Calculated properties

## A-type La2O3, complex formed by an aluminum-on-lanthanum substitution and a hafnium-on-lanthanum substitution, charge +1, C1 but nearly Cs symmetry, local vibrational mode: the highest of 5, mainly a stretch of O-Al
r²SCAN results
share of the mode's kinetic energy (on an O 1.81 Å from the defect's Al, the highest in share of 3 such): 0.66
share of the mode's kinetic energy (on the defect's Al): 0.14
share of the mode's kinetic energy (on an O 1.81 Å from the defect's Al, the 2nd highest in share of 3 such): 0.05
share of the mode's kinetic energy (on an O 1.81 Å from the defect's Al, the 3rd highest in share of 3 such): 0.04
share of the mode's kinetic energy (on a nearby O, the higher in share of 2 such): 0.02
share of the mode's kinetic energy (on a nearby O, the lower in share of 2 such): 0.02

## the aqueous cleavage of the Ti-N bond of Ti(OOH)(OH)2-NHTi(OH)3 (a cluster model of titanium nitride in peroxide) by OH⁻, 3 further explicit waters, etchant at 1 mol/L, hydrolysis
LC-ωPBE-D3(BJ)/SMD//B3LYP-D4 results
remark: this method missed its lab check; the change with temperature is unreliable; the metal has fewer neighbors than in many solids, so may react far more easily than its film; the metal may hold too few waters; ωB97M-V's barriers on metals are below measured ones; forms with a further bridge, which can be much lower, were left out
log10 of the Eyring rate per bond in s⁻¹ (80 °C, 1 mol/L of etchant): 9.2

## gaseous Fe(CO)3(CNMe), name: tricarbonyl(methyl isocyanide)iron
G0W0@ωB97X-D3(BJ)//ωB97X-D3(BJ) results
remark: not checked against measurements; a ground state's spin is unsure
binding energy of occupied level 1 (counted from the highest, with levels of like energy grouped): 6.8 eV
binding energy of occupied level 2 (counted from the highest, with levels of like energy grouped): 7.1 eV
binding energy of occupied level 3 (counted from the highest, with levels of like energy grouped): 7.4 eV
binding energy of occupied level 4 (counted from the highest, with levels of like energy grouped): 7.8 eV
binding energy of occupied level 5 (counted from the highest, with levels of like energy grouped): 8.3 eV
binding energy of occupied level 6 (counted from the highest, with levels of like energy grouped): 13.5 eV

## aqueous oxidation of the Si-Sb bond of SiH2(OH)-SbH2 (a cluster model of antimony-doped silicon) by H2O2 with NH3, 3 more explicit waters, c(etchant) = 1 mol/L, etchant preassembled, oxidation in multiple steps
LC-ωPBE-D3(BJ)/SMD//B3LYP-D4 results
remark: this method missed its lab check
Gibbs energy barrier at 25 °C (largest rise from the reactants or any minimum reached first): 50.5 kJ/mol
log10 of the Eyring rate per bond in s⁻¹ (25 °C, 1 mol/L of preassociated etchant): 3.9